First-principles data

| formula | symmetry | case | method | remark | result | measured |
|---|---|---|---|---|---|---|
| In<sub>2</sub>Se<sub>3</sub> (indium(III) selenide) | Cm, no. 8 | - | r²SCAN, without spin-orbit coupling, over all directions | - | m<sub>e</sub>* 0.45 m_e | In2Se3 (phase not stated): electron mass 0.24 m_e |
| CaYOs4 | P63mc | - | PBEsol | - | bulk modulus 213 GPa | - |
| KIrSe<sub>2</sub> (potassium iridium selenide) | R-3m, no. 166 | (0001) facet | r²SCAN+rVV10 | - | ionization potential 1.4 eV | - |
| intermetallic Li<sub>5</sub>SrMgBi<sub>3</sub> | R3m, no. 160 | temperature: 600, bands: hse06, carriers: electrons, doping: 19 | AMSET without the carriers' screening of phonons (r²SCAN's bands fitted to HSE06's, with spin-orbit coupling) | - | AMSET electron drift mobility at T = 600 K 29 cm²/(V s); AMSET-calculated n-type mobility at 600 K along the axis with the second-highest mobility 41 cm²/(V s); fraction of electron scattering due to polar phonons in the pure crystal at 600 K 90 %; polar optical phonon scattering rate of electrons in the pure crystal at 600 K 127.3 per ps; AMSET carrier mobility at an n-type doping level of 10¹⁹ cm⁻³ and T = 600 K 27 cm²/(V s); electrical conductivity σ calculated with AMSET for 10¹⁹ cm⁻³ electron doping at 600 K 47 S/cm | - |
| Sc3CdO | Pm-3m | - | r2SCAN | - | bulk modulus 105 GPa | - |
| BLi<sub>6</sub>O<sub>8</sub>P<sub>3</sub> | Pm, no. 6 | - | HSE06 | - | theoretical direct gap E<sub>g</sub>^dir 1.58 eV | - |
| Br<sub>3</sub>Cl<sub>4</sub>LiNb<sub>3</sub>Sb | P3m1, no. 156 | - | r²SCAN+rVV10 | - | shear elastic modulus 16 GPa; Young's modulus (Y) 41 GPa | - |
| cubic GeTe | Fm-3m | - | HSEsol, of the electrons alone, at long wavelengths | - | refractive index anisotropy (Δn) 0.000; refractive index 8.647 | GeTe (distorted rock-salt, R3m): refractive index 6 (electronic part, low-frequency (long-wavelength) limit) |
| Li<sub>2</sub>N<sub>8</sub>NaY<sub>2</sub>Zr<sub>4</sub> | P3m1, no. 156 | - | PBEsol | - | theoretical E<sub>g</sub> 0.0 eV | - |
| BaCa<sub>2</sub>WO<sub>6</sub> (barium calcium tungsten oxide) | R3, no. 146 | (10-11) facet | r²SCAN+U | may be polar | surface energy per unit area 1.1 J/m2 | - |
| zinc-blende GaAs | F-43m | - | HSE06 | - | phonon thermal conductivity along a at 300 K from the BTE with HSE06 force constants 45.09 W/(m·K); HSE06 phonon thermal conductivity in the b direction at 300 K from Boltzmann transport theory 45.09 W/(m·K); c-axis κ<sub>l</sub> at T = 300 K obtained by solving the BTE at the HSE06 level 45.09 W/(m·K); phonon mean-free-path at a normalised accumulated thermal conductivity of 0.5 at 300 K (Peierls–Boltzmann equation, HSE06) 213.3 nm; average lattice thermal conductivity without isotope scattering at 300 K from the Boltzmann transport equation using HSE06 46.12 W/(m·K); four-phonon scattering rate normalized to the total rate for heat-carrying phonons at 300 K (BTE at the HSE06 level) 10.0 % | thermal conductivity 46 W/(m K) (typical value), thermal conductivity 0.46 W/(cm K) (300 K) |
| KCr(TeO3)2 | R3 | - | r²SCAN+U | - | magnetic moment per atom 0.0 Bohr magnetons per atom | - |
| Mo<sub>2</sub>Si (molybdenum silicide) | P6<sub>2</sub>22, no. 180 | - | r2SCAN | - | theoretical density 8.44 g/cm^3; decomposition energy ΔE<sub>d</sub> (compound minus competing phases) 42 meV per atom; cohesive energy (E<sub>coh</sub>) 5.64 eV/atom; total density of states (TDOS) at E<sub>F</sub> 0.57 per eV per atom | - |
| CaLaO<sub>4</sub> | Cm, no. 8 | - | r2SCAN | the magnetic order is undecided | site magnetic moment (max.) 0.33 μ_B; magnetic polarization J 0.13 T; energy of the lowest non-ferromagnetic order relative to the ferromagnetic state 0.0 meV per magnetic atom | - |
| intermetallic Ca<sub>6</sub>LaPt<sub>3</sub> | P6<sub>3</sub>mc, no. 186 | - | r2SCAN | - | theoretical E<sub>g</sub> 0.0 eV | - |
| Sc5SbTe5 | C2/m | (010) surface | r²SCAN+rVV10 | - | E<sub>vac</sub> − E<sub>F</sub> 3.8 eV | - |